crystal, symmetry, theory, density [g/cm³], mean distance to the nearest neighbour [Å], lattice constant a [Å], lattice constant c [Å], mean distance from the As site to its 4 nearest neighbours [Å]
hexagonal ordered GaSb₀.₂₅As₀.₇₅, P6₃mc, r2SCAN, 5.358, 2.482, 8.157, 6.727, 2.471